Task: estimate the DFT (r2SCAN) result for NaBS$_4$O$_{14}$ (P2$_1$/c).
Answer: mean Bader basin volume (Na) 8.8 Å³, mean Bader basin volume (B) 1.2 Å³, mean Bader basin volume (S) 3.9 Å³ and mean Bader basin volume (O) 16.8 Å³

Task: estimate the r²SCAN+rVV10 result for Ba$_3$Te$_2$S (Immm).
Answer: mean Bader basin volume (Ba) 29.3 Å³, mean Bader basin volume (Te) 54.0 Å³ and mean Bader basin volume (S) 41.5 Å³